FePd2Cu [P4/mmm] (-0.75% uniaxial strain along [001]) was studied in PBEsol+DMFT, where its largest persistent d-electron local moment in the paramagnet equals 2.881 μ_B and its instantaneous d-shell moment (maximum over sites) equals 3.004 μ_B.
ZrTiW2N2 [Amm2] was studied in PBEsol+DMFT, where its largest persistent d-electron local moment in the paramagnet equals 0.101 μ_B, its instantaneous d-shell moment (maximum over sites) equals 1.494 μ_B and its QP mass enhancement equals 1.039.
LaRh2B2O [I4/mmm] was studied in PBEsol+DMFT, where its largest persistent d-electron local moment in the paramagnet equals 0.029 μ_B, its instantaneous d-shell moment (maximum over sites) equals 1.242 μ_B and its QP mass enhancement equals 1.025.
HfVSi2O7 [C2] (at 1.5 GPa) was studied in PBEsol+DMFT, where its largest persistent d-electron local moment in the paramagnet equals 2.942 μ_B and its instantaneous d-shell moment (maximum over sites) equals 3.004 μ_B.